DFT results

## BiGaO₃ in No. 8, external pressure of 3 GPa
r2SCAN+D3(BJ)-ATM results
remark: without LO-TO splitting
ω_max(Γ): 668 1/cm

## Hg₄Se₂SnTe₃ in No. 8
PET-MAD-S 1.6 (machine-learned potential) results
remark: without LO-TO splitting
ω_max(Γ): 179 1/cm

## antiperovskite Ca3SnO in Pm-3m, +1.5% biaxial strain in the (111) plane, other dimensions held
optB88-vdW results
remark: without LO-TO splitting
ω_max(Γ): 285 1/cm

## KTlH2Br4 in I422
PBEsol results
remark: without LO-TO splitting
ω_max(Γ): 969 1/cm

## As₂AuIn₃Te₂ in No. 115, strained +6.75% in shear between [110] and [001]
PET-OMat-S (machine-learned potential) results
remark: without LO-TO splitting
ω_max(Γ): 199 1/cm

## Ti4ZnInO2 in P-6m2, -2.4% biaxial strain in the (10-10) plane
r2SCAN results
remark: without LO-TO splitting
ω_max(Γ): 511 1/cm

## Rb4RuO4 in C2/m, +3.38% shear strain between [100] and [010]
r2SCAN results
remark: without LO-TO splitting
ω_max(Γ): 691 1/cm

## Mo₂RhTi₃ in No. 123
r2SCAN results
remark: without LO-TO splitting
ω_max(Γ): 303 1/cm

## Co2AlGe2 in P-3m1, +2% biaxial strain in the (0001) plane
r2SCAN results
remark: without LO-TO splitting
ω_max(Γ): 333 1/cm

## BeMg₂S₃ in No. 9, strained +1.5% in shear between [010] and [001]
r2SCAN results
remark: without LO-TO splitting
ω_max(Γ): 507 1/cm

## Cu₃KSe₂ in No. 164
r2SCAN results
remark: without LO-TO splitting
ω_max(Γ): 338 1/cm

## PtSe₆SnTi in No. 149
optB88-vdW results
remark: without LO-TO splitting
ω_max(Γ): 220 1/cm

## AgAl₆Cu in No. 123
PBEsol results
remark: without LO-TO splitting
ω_max(Γ): 319 1/cm

## BiBr₆CsZn in No. 149
SevenNet-0 (machine-learned potential) results
remark: without LO-TO splitting
ω_max(Γ): 146 1/cm

## Ga₂MgSrZn in No. 119, biaxially strained by +1.5% in the (110) plane
PBEsol results
remark: without LO-TO splitting
ω_max(Γ): 242 1/cm

## AsGa₂O₈Ta in No. 65
r2SCAN results
remark: without LO-TO splitting
ω_max(Γ): 877 1/cm